Compound	Space group	Functional	Result
C14H10HgN6S2	C2/c	r²SCAN+rVV10	nearest neighbours (C–H) 1.08 Å; nearest neighbours (C–N) 1.17 Å; nearest neighbours (C–C) 1.38 Å; nearest neighbours (C–S) 1.66 Å; nearest neighbours (Hg–S) 2.45 Å
ZrSc5	P-62m	DFT (r2SCAN)	nearest neighbours (Sc–Zr) 3.20 Å; nearest neighbours (Sc–Sc) 3.22 Å
La2CuAg3Sn4	P-4m2	DFT (r2SCAN)	nearest neighbours (Ag–Sn) 2.66 Å; nearest neighbours (Cu–Sn) 2.70 Å; nearest neighbours (La–Sn) 3.47 Å
Y2Ag2Ga3	Cmcm	DFT (r2SCAN)	nearest neighbours (Ga–Ga) 2.41 Å; nearest neighbours (Ag–Ga) 2.61 Å; nearest neighbours (Y–Ga) 3.06 Å